Calculated properties

compound & system & functional & remark & pre-reaction adsorption energy (negative = favorable) [eV] & energy of reaction (infinitely separated reactants to product) [eV] & net energy change from non-interacting reactants to product at the preferred site among those tested [eV] \\
\hline
α-quartz SiO₂(101̄0) surface with 7.6 vicinal Si-OH groups per nm² & etch step (*O)3Si(OH) + HCl(g) → (*O)2SiCl(OH) + *OH (HCl breaking the Si-O back bond), cell area 1.31 nm² & r2SCAN+rVV10 & not checked against measurements & -0.41 & 0.98 & 0.32 \\